Simulation summary

crystal	symmetry	case	method	remark	result
Al<sub>2</sub>O<sub>3</sub>(0001) (α phase, clean surface)	-	I atom (bonded to Al of the surface; one of 2 alike) of reacted SiH2I2 (split into SiH (on O), H (on Al) and 2 × I (on Al)), coverage 0.73 per nm²	HSE06 ΔSCF on r2SCAN+rVV10 geometries	its lab check passed, but had no case like this; other products may be lower	I 3d5/2 binding energy (referenced to the vacuum level of the adsorbate-free surface, calibrated to one measured line) 623.65 eV
phosphorus incorporated on the molybdenum sublattice at the [1-10]-axis (112) symmetric tilt grain boundary of C11b-phase MoSi<sub>2</sub>	-	1.22 solute atoms per nm²	r2SCAN + Landauer transport	this method missed its lab check on pure metals' clean boundaries; may not be converged; sensitive to the cell, as the crystal has few channels	solute contribution to the specific grain boundary resistance 8.4 fΩ m²; ASR (area-specific resistance) 23.3 fΩ m²; R̄ 75.1 %; specific Landauer conductance (per unit area) 0.03229 ×10¹⁵ S/m²
bare tungsten(110)	-	reaction [CH2O]* + Hf(NMe2)4 → NMe2* + [CH2O]Hf(NMe2)3* (Hf(NMe2)4 = tetrakis(dimethylamido)hafnium) at a full inhibitor layer of trimethoxy(propyl)silane (bound by Si(nPr)(OMe)3 → SiC5H13O2* + CH2O* + ½ H2; 2.0 per nm²), 1.48 nm² cell	optB88-vdW//r2SCAN+rVV10	not checked against measurements	ΔE<sub>rxn</sub> (separated reactants → adsorbed products) 0.71 eV
Hf2CuGe4	Cmcm	r2SCAN structure, axes c < a < b	r2SCAN	-	ballistic conductance per unit area across the (001) plane 0.377 ×10¹⁵ S/m²; ballistic conductance per unit area across the (100) plane 0.410 ×10¹⁵ S/m²; ballistic conductance per unit area across the (010) plane 0.189 ×10¹⁵ S/m²; ballistic conductance per unit area across the (110) plane 0.409 ×10¹⁵ S/m²; ballistic conductance per unit area across the (101) plane 0.363 ×10¹⁵ S/m²; ballistic conductance per unit area across the (011) plane 0.376 ×10¹⁵ S/m²
amorphous In-Ga-Zn-O (In:Ga:Zn = 4:1:1)	-	In atom (bonded to 5 O; 3.20 Å from the defect) at interstitial H (charge -1; as H on metal; nearest metals Zn at 1.6 Å, In at 1.8 Å, In at 3.0 Å, Ga at 3.2 Å and In at 3.2 Å)	r2SCAN	such values missed their lab check, which had only other elements; a learned potential made the glass; usually not the lowest form at this charge; the sign means little, as η is near 1	¹¹⁵In quadrupole coupling C_Q (eQV_zz/h) 255 MHz; quadrupole asymmetry parameter η 0.92
cubic diamond (carbon)	-	Au<sub>C</sub>	r2SCAN	the spin is unsure	number of unpaired electrons (q = +2) 1; number of unpaired electrons (q = -1) 2; number of unpaired electrons (q = -2) 1; on-site magnetic moment of Au in the +2 charge state, integrated over the PAW sphere 0.24 Bohr magnetons; on-site magnetic moment of Au in the -1 charge state, integrated over the PAW sphere 0.52 Bohr magnetons; on-site magnetic moment of Au in the -2 charge state, integrated over the PAW sphere 0.27 Bohr magnetons
aluminum nitride	P6<sub>3</sub>mc, No. 186	wurtzite structure, in tension along [2-1-10], other stresses relaxed	PBEsol	not checked against measurements	critical engineering strain ε<sub>c</sub> at peak tensile stress 16.2 %
silicon	-	Zn<sub>i</sub>, net spin 0 μB at charge +2 and 1 μB at charge +1	HSE06	such energies were too low in their lab check	vertical luminescence energy for conduction-band electron capture, initial defect charge +2 0.81 eV; vertical excitation energy from the defect level to the CBM, initial charge state +1 0.83 eV; vertical photoluminescence energy for hole capture at charge +1 0.31 eV; Franck-Condon photoionization energy for hole release from charge +2 0.33 eV
amorphous Ga-Zn-O with Ga:Zn = 1:5	-	Ga atom (bonded to 4 O; 2.31 Å from the defect) at an O vacancy holding two H (charge +2; as one H on metal and a hydroxyl; the missing O was bonded to 2 Ga and 1 Zn; nearest metals Ga at 1.4 Å, Zn at 1.9 Å, Ga at 2.3 Å, Zn at 3.6 Å and Zn at 3.6 Å)	r2SCAN	such values missed their lab check; a learned potential made the glass; includes a lasting rearrangement of the glass	⁷¹Ga quadrupolar coupling constant C_Q 25.3 MHz; quadrupole asymmetry parameter η 0.37
MoO<sub>2</sub>(NH<sub>2</sub>)Cl<sub>2</sub>(ad) → MoO<sub>2</sub>(HCl)(NH)Cl(ad) step on the Mo/N termination of β-Mo<sub>2</sub>N(001)	-	-	r2SCAN+rVV10//rev-vdW-DF2	this method puts whole depositions too far uphill	surface reaction energy ΔE, each adsorbate in its own cell 1.45 eV
dizirconium silicide	I4/mcm, No. 140	Zr-Si divacancy	r2SCAN + transition-state theory with r2SCAN vibrations	this method missed its lab check on diffusion in compounds; its lowest form is 2 × Si vacancy plus Si on Zr's site; a lower path may exist; uses lower magnetic states in which it wasn't relaxed	lg D of the defect itself, ⊥ c, 300 °C, D in cm² s⁻¹ -16.6
gaseous AsH(tBu)	-	name: (tert-butyl)hydridoarsenic	B2GP-PLYP-D3(BJ)//ωB97X-D3(BJ)	not checked against measurements	vertical ionisation energy (VIE) 8.26 eV; IE_ad (rearranged cation structure) 7.69 eV; vertical first electron affinity 0.94 eV; adiabatic electron affinity (EA_a) 1.03 eV; vertical photodetachment energy of the anion 1.03 eV
clean (111) surface of rhodium	-	C atom (in CH3; bonded to 3 H, and to 3 Rh of the surface) of reacted AlMe2(OiPr) (split into C4H10AlO (on Rh) and CH3 (on Rh)), coverage 1.01 per nm²	r2SCAN on r2SCAN+rVV10 geometries	other products may be lower	net Bader charge of the carbon atom in the ground state -0.38 e; net Bader charge of the core-ionized carbon atom, core-hole charge included -1.16 e; Bader electron gain ΔN of the adsorbate in response to core ionization (overestimates the transferred charge) 0.74
the sublimation Ga2(dmae)2(Me)4(s) → Ga2(dmae)2(Me)4(g)	-	molecular crystal, space group Pna21, hypothetical packing copied from the In analogue	rev-vdW-DF2	this method missed its lab check on differences between like compounds; this functional's sublimation energies depend on the pseudopotentials	static sublimation energy without vibrational contributions 115.3 kJ mol⁻¹; enthalpy change on sublimation at 298 K 110.9 kJ mol⁻¹; rigid-molecule static sublimation energy (in-crystal molecular geometry) 118.7 kJ mol⁻¹; conformational energy change from the in-crystal to the relaxed gas-phase geometry -3.4 kJ mol⁻¹
single gas-phase pair of neutral Si and Ti atoms	-	lowest electronic state found, spin-unrestricted	scalar-relativistic MP2	less sure, as one determinant describes the pair poorly; unlike r2SCAN's	number of spin-up minus spin-down electrons with the atoms 0.9 Å apart 4
dissociative attachment process e + MoOCl → O + MoCl⁻ in the gas phase	-	-	PBE0-D3(BJ)//ωB97X-D3(BJ)	not checked against measurements; a ground state's spin is unsure	thermochemical threshold at 0 K 4.82 eV
amorphous In-Ga-Zn-O (In:Ga:Zn = 1:1:4)	-	In atom (neighbours O at 2.15, 2.18, 2.19, 2.26 and 2.43 Å; H at 1.77 Å; nearest metal Zn at 3.10 Å; 1.77 Å from the defect) at interstitial H (charge -1; as H on metal; nearest metals In at 1.8 Å, Ga at 2.4 Å, Zn at 2.6 Å, Zn at 2.7 Å and Ga at 3.3 Å)	LAK on r2SCAN geometries	such values missed their lab check, which had only other elements; a learned potential made the glass; usually not the lowest form at this charge	¹¹⁵In quadrupole coupling C_Q (eQV_zz/h) -329 MHz; quadrupole asymmetry parameter η 0.57
amorphous In-Ga-Zn oxide (In:Ga:Zn = 2:2:1)	-	O atom (bonded to 3 In and 1 Ga at 2.09 to 2.18 Å), defect-free, quenched sample 2	HSE06 on r2SCAN geometries	such values missed their lab check; a learned potential made the glass	nuclear quadrupole coupling constant C_Q of ¹⁷O 1.61 MHz
displacement of one H<sub>2</sub>O from [Ni(H<sub>2</sub>O)<sub>6</sub>]²⁺(aq) by C<sub>2</sub>H<sub>3</sub>O<sub>2</sub>⁻(aq) to form [Ni(C<sub>2</sub>H<sub>3</sub>O<sub>2</sub>)(H<sub>2</sub>O)<sub>5</sub>]⁺(aq)	-	ligand, in any protonation state: acetate	r2SCAN-D4/SMD//B3LYP-D4 with no outer waters	the same calculation in ωB97M-V/SMD missed its lab check; the method's mean absolute error on like measurements is 8.8 log units	log10 of the association constant at 25 °C 9.1
gas-phase reaction Pt(MeCp)Me3 + SiH4 → Pt(MeCp)HMe2 + SiH3Me	-	-	transition-state theory on ωB97M(2)//PBE0-D3(BJ)	not checked against measurements; oxidative addition wasn't searched	log10(k′/s⁻¹), with k′ the pseudo-first-order rate constant at 100 Pa co-reactant and 200 °C -18.4; log10(k′/s⁻¹), with k′ the pseudo-first-order rate constant at 100 Pa co-reactant and 300 °C -14.9; log10(k′/s⁻¹), with k′ the pseudo-first-order rate constant at 100 Pa co-reactant and 400 °C -12.4
CpH(ads) on Ru(10-15)	-	-	r2SCAN+rVV10//rev-vdW-DF2	the same calculation in rev-vdW-DF2 missed its lab check	E<sub>ads</sub> (negative if bound) -3.18 eV; formation energy w.r.t. CH<sub>4</sub>(g) + H<sub>2</sub>(g) 3.59 eV
gas-phase ion-pair formation e⁻ + WF5(OEt) → WF5⁻ + OEt⁺ (rearranged) + e⁻	-	-	r2SCAN-D4//ωB97X-D3(BJ)	not checked against measurements	thermochemical threshold at 0 K 8.40 eV
Zr<sub>5</sub>Pb<sub>3</sub> intermetallic	P6<sub>3</sub>/mcm, No. 193	r2SCAN structure	PBEsol	-	average Fermi velocity 3.18 ×10⁵ m/s
NH<sub>3</sub> binding to [Zn(NH<sub>3</sub>)<sub>2</sub>(H<sub>2</sub>O)<sub>4</sub>]²⁺ in water (giving [Zn(NH<sub>3</sub>)<sub>3</sub>(H<sub>2</sub>O)<sub>3</sub>]²⁺ + H<sub>2</sub>O)	-	-	DLPNO-CCSD(T)/CBS//B3LYP-D4 plus ωB97M-V/SMD solvation with no outer waters	the same calculation in ωB97M-V/SMD missed its lab check; the method's mean absolute error on like measurements is 9.5 log units	log10 of the association constant at 25 °C 4.4